Computed values

Q: What does DFT (r2SCAN) give for Bi1 Ga3 Pt4 Sr2 (space group P-4m2)?
A: The imaginary part of the interband dielectric function at 3 eV is 7.5 and the imaginary part of the interband dielectric function at 5 eV is 6.6.

Task: estimate the DFT (r2SCAN) result for Au11 Ba1 Zn1 (space group C2/m).
Answer: imaginary part of the interband dielectric function at 3 eV 7.8 and imaginary part of the interband dielectric function at 5 eV 5.3

Q: What does DFT (r2SCAN) give for In1 Mg3 Pd1 (space group C2/m)?
A: The imaginary part of the interband dielectric function at 0.5 eV is 75, the imaginary part of the interband dielectric function at 0.75 eV is 54, the imaginary part of the interband dielectric function at 1 eV is 42, the imaginary part of the interband dielectric function at 1.25 eV is 37, the imaginary part of the interband dielectric function at 1.5 eV is 25 and the imaginary part of the interband dielectric function at 2 eV is 22.

Q: What does DFT (r2SCAN) give for HfPd6Ga (space group P4/mmm)?
A: The imaginary part of the interband dielectric function at 0.5 eV is 16, the imaginary part of the interband dielectric function at 0.75 eV is 21, the imaginary part of the interband dielectric function at 1 eV is 24, the imaginary part of the interband dielectric function at 1.25 eV is 26, the imaginary part of the interband dielectric function at 1.5 eV is 30 and the imaginary part of the interband dielectric function at 2 eV is 33.